Calculated properties

- InGaZnO₄ (amorphous), Ga atom (bonded to 4 O; 2.60 Å from the defect) at an O vacancy (charge 0; the missing O was bonded to 1 In, 1 Ga and 1 Zn; nearest metals Zn at 1.6 Å, Ga at 1.9 Å, In at 1.9 Å, Ga at 2.6 Å and Ga at 3.0 Å): HSE06 on r2SCAN geometries (remark: such values missed their lab check; a learned potential made the glass; the sign means little, as η is near 1) quadrupole interaction constant C_Q of the ⁷¹Ga nucleus -17.6 MHz